Calculated properties

rutile SnO₂
functional: TASK
effective mass of electrons: 0.25 mₑ
expt.: electron mass 0.3 m_e (density-of-states)

SrNiSO₆ [P312]
functional: revTPSS
effective mass of electrons: 2.78 mₑ

Cs₂HgPo₂ [C2/m]
functional: PBEsol
effective mass of electrons: 0.26 mₑ

Ca₆SO₂Br₆ [P3̄1m]
functional: r²SCAN+D3(BJ)-ATM
effective mass of electrons: 0.82 mₑ

CsCaP [P4/nmm]
functional: LDA (VWN)
effective mass of electrons: 0.33 mₑ

C2H2N2S [Pnma]
functional: HSE06+D3(BJ)
effective mass of electrons: 1.69 mₑ

MgSn₃O₄ [P4mm], at 2 GPa
functional: r²SCAN+D3(BJ)
effective mass of electrons: 0.39 mₑ

tetragonal ZrO₂, +0.75% shear strain between [100] and [001]
functional: rSCAN
effective mass of electrons: 0.83 mₑ